Simulation summary

With PBEsol on r2SCAN+rVV10 geometries, we obtain for a substrate-free Hf0.5Zr0.5O2 film 8 cation layers thick, cut parallel to the (112) plane of the tetragonal P42/nmc crystal (indices in the a, b, c = 3.6, 3.6, 5.2 Å setting, Hf/Zr alternating plane by plane, after adsorption of 2 H2O per side per 37 Å² cell) (remark: not checked against measurements) a polymorph energy of the bulk from which the slab was cut, measured from the monoclinic (P21/c) bulk of 106.6 meV per cation.
With RPBE//r2SCAN+rVV10, we obtain for the etch step (*Si)2(*SiH)SiF + HF(g) + H2O(g) → (*Si)2SiF2 + *SiH2 + H2O(g) (HF breaking the Si-Si dimer bond, with H2O as the proton's relay; doped with As; As in place of a subsurface Si, two bonds from the site) on Si(100)-(2×1), with one H on each dimer atom (1.18 nm² cell) (remark: not checked against measurements; a state is metallic, and so sensitive to the k-mesh; for very heavy doping, and the dopant's effect is uncertain by about 0.1 eV) a ΔE_rxn with reactants and products at infinite separation of -0.86 eV, a reaction energy ΔEr (free reactants to adsorbed products, desorption excluded) of -0.81 eV and a desorption energy of the gas-phase product of -0.04 eV.
Calculations on one HF molecule in amorphous SiOCN with 11% H (modelled as Si40O40N18C10H14) (at one cell's bottleneck, centred 2.55 Å from the nearest atom of the undisturbed glass, closest contact H to O 2.33 Å) with transition-state theory on r2SCAN+rVV10 (remark: not checked against measurements; the glass is a bond-switching model; for the intact gas, which may also react with the glass; uncertain by an order of magnitude or more; a real film may be far more permeable) yield a log10 P at 200 °C for that cell (dilute-gas permeability P in mol/(m·s·Pa)) of -9.7 and a log10 P at 400 °C for that cell (dilute-gas permeability P in mol/(m·s·Pa)) of -10.7.
With r2SCAN, we obtain for an isolated 1.24 nm thick (100) slab of CoSi2 in Fm-3m (9 atomic layers thick, Si-terminated top and bottom, top side covered with 7.1 ordered F adatoms per nm², current in the [011] direction at 300 K, site-projected within atomic spheres) a proportion of the total ballistic conductance G_bal in atomic plane 6 from the top (a plane of cobalt) of 15.5 %, a proportion of the total ballistic conductance G_bal in atomic plane 7 from the top (a plane of silicon) of 4.0 %, a proportion of the total ballistic conductance G_bal in atomic plane 8 from the top (a plane of cobalt) of 21.0 % and a proportion of the total ballistic conductance G_bal in atomic plane 9 from the top (a plane of silicon) of 10.6 %.
Calculations on the aqueous protolytic equilibrium [Pd(NH3)2(H2O)2]²⁺ ⇄ [Pd(NH3)2(OH)(H2O)]⁺ + H⁺ with DLPNO-CCSD(T)/CBS//B3LYP-D4 plus ωB97M-V/SMD solvation with no outer waters and a literature proton hydration energy (remark: the same calculation in ωB97M-V/SMD missed its lab check; the method's mean absolute error on like measurements is 4.4 log units) yield a −log₁₀ Ka (T = 25 °C) of 3.7.
Calculations on the reaction Mo(CH2CHCH2)Cp(CO)2(g) + 3 CH3CH2OH(g) → Mo(s) + 8/3 CH3CHCH2(g) + 3 CH3CHO(g) + 2 CO(g) with ωB97M(2) with measured sublimation enthalpies (remark: the same calculation in ωB97M-V missed its lab check) yield an enthalpy change of the reaction at 298 K of 2.21 eV.
Calculations on the O atom (of those within 4 Å) whose 1s level changes most at an O vacancy (charge 0) in low-density amorphous structure of InGaZnO4 at 5.24 grams per cubic centimetre with r2SCAN ΔSCF (remark: not checked against measurements; a learned potential made the glass; some sites aren't minima in HSE06; some sites include a lasting rearrangement of the glass) yield an O 1s core-level binding energy shift relative to the O average in the defect-free film, averaged over the 5 sites bonded to 1 In and 2 Ga of 0.09 eV and a mean O 1s binding energy of the 7 sites bound to 1 In, 1 Ga and 1 Zn minus that of all O atoms in the defect-free film of -0.33 eV.
With r2SCAN + spin-orbit coupling, we obtain for h-ZrRuP in P-62m (r2SCAN structure) a G/A (ballistic) across (0001) of 0.709 ×10¹⁵ S/m², a G/A (ballistic) across (10-10) of 0.271 ×10¹⁵ S/m², a G/A (ballistic) across (11-20) of 0.269 ×10¹⁵ S/m² and a G/A (ballistic) across (10-11) of 0.622 ×10¹⁵ S/m².
With B2GP-PLYP-D3(BJ)//ωB97X-D3(BJ), we obtain for dissociative electron ionisation of an isolated AsHCl2 molecule giving neutral AsHCl, Cl⁺ and 2 outgoing electrons (remark: not checked against measurements) a thermochemical threshold at 0 K of 15.99 eV.
Calculations on polar orthorhombic (Pca21) HfO2 with Co on 9.38% of the cation sites and compensating vacancies on 4.69% of the O sites (stress-free, one Hf29Co3O61 SQS, most favourable unconstrained ferroelectric reversal path identified in a cell of 32 f.u.) with r2SCAN+rVV10 (remark: not checked against measurements) yield a ferroelectric switching barrier of 19.2 meV per formula unit.
With detailed balance with unit sticking on RPBE//rev-vdW-DF2, we obtain for RhF6(ads) on RhAl(110) with Al/Rh termination (remark: the same calculation in rev-vdW-DF2 missed its lab check on binding energies; some starts fell apart, so it may be short-lived) a desorption rate constant at 200 °C, log10(k/s⁻¹) of -30.2, a desorption rate constant at 300 °C, log10(k/s⁻¹) of -22.3 and a desorption rate constant at 400 °C, log10(k/s⁻¹) of -16.7.
Calculations on an O atom (bonded to 2 Al at 1.78 to 1.90 Å and 1 In at 2.05 Å; 4.7 Å from the defect's centre; 1.4 Å into the amorphous Al2O3 from the interface) at an O vacancy (charge 0; 4.5 Å into the amorphous Al2O3 from the interface) in a stack of Al2O3/In0.5Ga0.5As(001) stack (cation-terminated substrate) with HSE06 ΔSCF (remark: atoms' shifts narrowly missed their lab check; one small model of the interface; the alloy is an ordered stand-in) yield an O 1s binding energy shift relative to the average inside the defect-free amorphous Al2O3 of -0.58 eV.
Calculations on the gas-phase addition MoO2Br2 + BCl3 → MoO(BCl2O)Br2Cl with ωB97X-D3(BJ) yield a change in entropy from reactants to products at 298 K and 1 bar of -161.2 J/(mol K) and a ΔZPVE from reactants to products of 4.4 kJ/mol.
With HSE06 ΔSCF on r2SCAN+rVV10 geometries, we obtain for a surface Al atom (bonded to 3 O, and to Cl of the adsorbate; 0.5 Å above the adsorbate-free surface's top heavy atom) beside the adsorbed product of the step SiMe3Cl → SiMe3* + Cl* on pristine α-Al2O3(0001) (surface coverage 0.73 nm⁻²) (remark: its lab check passed, but had no case like this; the product may have lower forms) an Al 2p3/2 chemical shift referenced to the substrate's own Al 2p3/2 line of -0.75 eV.
With r2SCAN+rVV10, we obtain for CH3F adsorbed on the fluorinated m-HfO2(-111) surface with a surface F density of 18.3 nm⁻² (associative (non-dissociative) adsorption at 0.76 nm⁻²) (remark: the surface is metastable, as it has a lower form; a bond of the surface opens) a minimum F-Hf distance between adsorbate F and surface Hf of 2.33 angstrom, a largest change in carbon-fluorine bond length on adsorption of 0.059 angstrom and a largest change in carbon-hydrogen bond length on adsorption of -0.006 angstrom.
With a collision-limit estimate on PBE0-D3(BJ), we obtain for the gas-phase reaction SnCpCl3 → SnCl3 + Cp (remark: not checked against measurements) a log10 of an upper bound on the high-pressure rate constant in s⁻¹ at 200 °C of -3.4, a log10 of an upper bound on the high-pressure rate constant in s⁻¹ at 300 °C of 0.6 and a log10 of an upper bound on the high-pressure rate constant in s⁻¹ at 400 °C of 3.5.
With PBEsol, we obtain for polar orthorhombic (Pca21) Hf0.5Zr0.5O2 with Sc on 6.25% of the cation sites and compensating vacancies on 1.56% of the O sites ((111) film at 0% biaxial strain, one quasi-random Hf15Zr15Sc2O63 cell, uniform polarization reversal with the polar and spacer layers swapping roles) (remark: the same calculation in r2SCAN+rVV10 missed its lab check; real films switch at far lower fields) an intrinsic coercive field for forward switching, from the steepest slope of the energy path of 11.6 MV/cm and an intrinsic coercive field for backward switching, from the steepest slope of the energy path of 10.6 MV/cm.
Calculations on the reaction Ta-O + H2O → Ta-OH + H-O of one molecule with one Ta-O bond in Ta2O5 in the amorphous state (site selected as typical, Ta–O distance 1.81 Å, first shell of 5 O for the attacked Ta and 2 Ta for the leaving O, Ta–O–Ta = 141°) with r2SCAN+rVV10 (remark: barely checked against measurements; a learned potential made the glass; other bonds change too; probably about 0.2 eV too low, to judge by coupled cluster on molecules; the search is unsure in glasses with a metal; includes the molecule's move from another atom, where it may react more easily; the attacked bond doesn't fully break) yield an activation energy Ea from the lowest-energy pre-reaction state at the bond of 1.27 eV.
Calculations on gaseous Mo(NtBu)(OH)2 (name: (tert-butylimido)dihydroxomolybdenum) with B2GP-PLYP-D3(BJ)//ωB97X-D3(BJ) (remark: not checked against measurements; spin-contaminated) yield a vertical detachment energy (VDE) of the anion of 1.24 eV.
Calculations on Cu3/4H-SiC(0001):H (one H on each top-layer Si) (putative global minimum, unreacted with the surface) with PBEsol (remark: the same calculation in r2SCAN+rVV10 missed its lab check; rests on an intact structure that is metastable against reacting with the surface; a cluster reacted with the surface in this method) yield an energy gain per atom on clustering of isolated adatoms (positive if clustering is favorable) of 0.97 eV, an energy to remove one atom from the cluster as an isolated adatom of 1.42 eV, an E_f/atom, referenced to the bulk metal of 2.08 eV and a cluster binding energy per atom with respect to atoms in vacuum (> 0 if bound) of 1.99 eV.
With CCSD(T)//PBE0-D3(BJ), we obtain for the gas-phase reaction MnCp(CO)2(SMe2) → MnCp(CO)(SMe2) + CO a DH_298 (bond dissociation enthalpy) of 195.7 kJ/mol.
Calculations on interstitial Mg at the threading mixed (a+c) dislocation in GaN in P63mc (Burgers vector 1/3⟨11-23⟩, line along [0001], glide plane (1-100), lowest core structure found, one defect per 10.4 Å of line) with r2SCAN (remark: not checked against measurements) yield a +2/0 charge-state transition energy at the dislocation core, referenced to the bulk valence band edge of 0.91 eV.
Calculations on an isolated pair of neutral Be and Re atoms (lowest electronic state found, head-on collision, by centre-of-mass energy) with scalar-relativistic r2SCAN (remark: not checked against measurements; lacks spin-orbit coupling, which matters here) yield a minimum interatomic separation R_min in a collision at 1 eV of 1.613 angstrom, a minimum interatomic separation R_min in a collision at 3 eV of 1.489 angstrom, a minimum interatomic separation R_min in a collision at 10 eV of 1.272 angstrom, a minimum interatomic separation R_min in a collision at 30 eV of 1.040 angstrom and a minimum interatomic separation R_min in a collision at 100 eV of 0.791 angstrom.
Calculations on the reaction SiHCl3(g) → SiHCl2* + Cl* (dissociative adsorption) at neighbouring atoms of two dimers in one row (bare Ge and bare Ge) on 2×1-reconstructed Si(001), otherwise H-terminated (cell cross-section 2.36 nm² parallel to the surface) with HSE06-D3(BJ)//r2SCAN+rVV10 (remark: r2SCAN+rVV10 missed its lab check on barriers) yield an Ea from the adsorbed state of 0.28 eV, a ΔE‡ measured from the infinitely separated reactants of -0.30 eV, an activation energy of the reverse reaction of 1.91 eV and an Ea,overall (largest energy increase from any state to a later one) of 0.28 eV.